Calculated properties

A surface Ge atom (bonded to 3 Ge, and to Zn of the adsorbate; 0.4 Å below the adsorbate-free surface's top heavy atom; one of 2 alike) beside the adsorbed product of the step ZnEt* → Zn* + Et* (earlier: ZnEt2 dissociates at its bond to Et) on pristine p(2×2)-reconstructed Ge(100) with buckled dimers (adsorbed at an areal density of 0.78/nm²) was studied in HSE06 ΔSCF on r²SCAN+rVV10 geometries (remark: its lab check passed, but had no case like this; a 3p hole stands in for the 3d one; the product may have lower forms), where its binding energy Eb of the germanium 3d5/2 level with respect to the vacuum level of the surface without adsorbates (calibrated to one measured line) equals 33.64 eV and its germanium 3d5/2 core-electron binding energy shift (ΔCEBE) from the same level in the substrate equals -0.18 eV.
Within PBEsol ΔSCF on r²SCAN+rVV10 geometries, a surface Ge atom (bonded to 3 Si, and to Ga of the adsorbate; 0.3 Å below the adsorbate-free surface's top heavy atom) beside reacted GaMe3 (split into C2H6Ga (on Ge) and CH3 (on Si)) on uncovered (100) face of Si₀.₅Ge₀.₅, reconstructed into asymmetric dimers with primitive (2×2) periodicity (adsorbed at an areal density of 0.82/nm²) (remark: its lab check passed, but had no case like this; one random arrangement of the alloy; a 3p hole stands in for the 3d one; other products may be lower) is found to have a binding energy Eb of the germanium 3d5/2 level with respect to the vacuum level of the surface without adsorbates (calibrated to one measured line) of 33.84 eV and a germanium 3d5/2 core-electron binding energy shift (ΔCEBE) from the same level in the substrate of -0.08 eV.